First-principles data

tetragonal V7Cr in I4/mmm, tetragonal; r2SCAN; density 6.52 g/cm³; cohesive energy 4.51 eV/atom; states at Fermi level 1.50 per eV per atom
monoclinic NaSr8Cu15O16 in C2/m, monoclinic; HSE06; volume 14.9 Å³ per atom
orthorhombic CuSbS (0 1 1) surface in Pnma, orthorhombic; r2SCAN+rVV10; surface energy 0.51 J/m²
monoclinic CsBSe3 in P21/c, monoclinic, H interstitial defect; r2SCAN+rVV10, against HSE06's band edges; defect's deepest level, from the nearer band edge 0.92 eV; defect's donor level, below the conduction-band bottom 1.84 eV; defect's acceptor level, above the valence-band top 0.92 eV; formation energy of interstitial H⁺ at the valence-band top 0.82 eV
Lu2CdSe4 in Fd-3m; r2SCAN+rVV10; hole mass in the lightest direction 0.78 mₑ; hole mass in the heaviest direction 0.78 mₑ; distance from the holes' edge to the other spin's 0.00 eV; holes' distance to the next band at their edge 0.00 eV
chalcopyrite cadmium silicon diarsenide; HSE06; calculated least direct gap 1.43 eV; calculated band gap with spin-orbit coupling 1.38 eV [expt.: band gap = 1.6 eV, band gap = 1.6 eV (chalcopyrite, 298 K)]
Cd4TeS3 in P-43m; r2SCAN; net magnetic moment 0.00 μB per atom
trigonal Ti2V4O9 in P-3c1, trigonal; r2SCAN; formation energy -2.89 eV per atom
YRhZn2 in Cmcm; r2SCAN; density 7.53 g/cm³; energy above competing phases 46 meV/atom; cohesive energy 3.72 eV/atom; states at Fermi level 0.53 per eV per atom
orthorhombic GaTeI in Pnma, orthorhombic; r2SCAN+rVV10; formation energy -0.49 eV per atom
orthorhombic Y3Ru in Pnma, orthorhombic; r2SCAN; bulk modulus 62 GPa
rhombohedral SnGe4Te4Se in R3m, rhombohedral, start: r²SCAN; GW (G0W0@r2SCAN); calculated band gap 0.88 eV